[PET-OMat-S (machine-learned potential)] trigonal BaSi2 (P-3m1), (11-20) surface, 4.0 Å film: E_surf = 0.56 J m⁻²
[rSCAN] PtGe₂ (platinum digermanide) (Pnnm), (100) facet, 14.4 Å slab (remark: doubtful: it includes the strain energy of another functional's geometry): E_surf = 1.57 J m⁻²
[MACE-MPA-0 (machine-learned potential)] CuSn4 (Ccce), (110) surface, 5.5 Å film: E_surf = 0.32 J m⁻²
[EAM (force field)] PdAu(001) surface (P2/m), 4.6 Å slab: E_surf = 1.17 J m⁻²
[PET-MAD-S 1.6 (machine-learned potential)] CaSn(100) surface (Cmcm), 7.2 Å slab: E_surf = 0.98 J m⁻²
[PBEsol] C40 VSi2 (P6422), (0001) surface, 8.4 Å film: E_surf = 2.36 J m⁻²
[LDA] B2 PtAl (Pm-3m), (110) surface, 6.6 Å film (remark: doubtful: it includes the strain energy of another functional's geometry): E_surf = 1.32 J m⁻²
[PET-OMat-S (machine-learned potential)] TiTaC₂(112̄0) surface (R3̄m), 9.4 Å slab: E_surf = 3.30 J m⁻²
[PET-OMat-S (machine-learned potential)] MgHg₂(110) surface (I4/mmm), 5.5 Å slab: E_surf = 0.30 J m⁻²
[PBE] W (tungsten) (Im3̄m), (110) facet, 9.0 Å slab: E_surf = 3.29 J m⁻² [experimental value: W (Im-3m): mean surface energy 2.9 J/m²]
[PBEsol] Ni₂InSb(010) surface (Pmn2₁), 6.1 Å slab: E_surf = 1.10 J m⁻²
[PBEsol] ferroelectric orthorhombic hafnia(010) surface, 15.0 Å slab: E_surf = 2.01 J m⁻²
[PBEsol] gudmundite (FeSbS), (010) facet, 11.7 Å slab (remark: doubtful): E_surf = 1.22 J m⁻²
[LDA] ZrTaN₂(010) surface (C2/m), 7.6 Å slab (remark: doubtful: it includes the strain energy of another functional's geometry): E_surf = 3.03 J m⁻²
[PBEsol] Rb₂BrI(110) surface (P4/mmm), 14.2 Å slab: E_surf = 0.08 J m⁻²
[PET-MAD-S 1.6 (machine-learned potential)] Nb2Mo3 (I4/mmm), (110) surface, 6.7 Å film: E_surf = 2.67 J m⁻²
[LDA] NiPt (R-3m), (11-20) surface, 6.7 Å film (remark: doubtful: it includes the strain energy of another functional's geometry): E_surf = 2.88 J m⁻²
[PBE] Sc2VN3 (P-3m1), (10-10) surface, 8.0 Å film: E_surf = 2.27 J m⁻²
[PBEsol] PtCoSi₄(112̄0) surface (R3̄m), 7.7 Å slab: E_surf = 1.61 J m⁻²
[PBE] Ti₂GeSi₃(100) surface (C2), 8.5 Å slab: E_surf = 1.67 J m⁻²
[PBEsol] ScGaN₂(112̄0) surface (P3m1), 10.1 Å slab: E_surf = 1.43 J m⁻²
[PBE] NaNbO₃ (sodium niobate) (R3c), (112̄0) facet, 8.2 Å slab (remark: doubtful: it includes the strain energy of another functional's geometry): E_surf = 0.89 J m⁻²
[PBEsol] K3P (P63/mmc), (0001) surface, 14.6 Å film (remark: doubtful: it includes the strain energy of another functional's geometry): E_surf = 0.20 J m⁻²
[PET-OMat-S (machine-learned potential)] C54 titanium disilicide(010) surface (Fddd), 8.2 Å slab: E_surf = 1.84 J m⁻²
[PET-OMat-S (machine-learned potential)] MgSiAs₂ (magnesium silicon arsenide) (P3m1), (112̄0) facet, 4.0 Å slab: E_surf = 0.27 J m⁻²
[r2SCAN] NiAg(112̄0) surface (P6̄m2), 4.0 Å slab: E_surf = 1.29 J m⁻²
[rVV10] α-gallium(III) oxide(0001) surface (R3̄c), 6.7 Å slab (remark: doubtful: it includes the strain energy of another functional's geometry): E_surf = 1.39 J m⁻²
[PET-OMat-S (machine-learned potential)] CdAs(010) surface (Pbca), 7.8 Å slab: E_surf = 0.43 J m⁻²
[PBE] Al₅P₃N₂(112̄0) surface (R3m), 5.4 Å slab: E_surf = 0.71 J m⁻²
[PBEsol] alpha-tungsten diphosphide(100) surface, 11.1 Å slab: E_surf = 1.80 J m⁻²
[PBE] CePtSi2 (Cmcm), (001) surface, 4.2 Å film: E_surf = 1.31 J m⁻²
[PET-MAD-S 1.6 (machine-learned potential)] YSn₃(111) surface (Pm3̄m), 5.3 Å slab: E_surf = 0.56 J m⁻²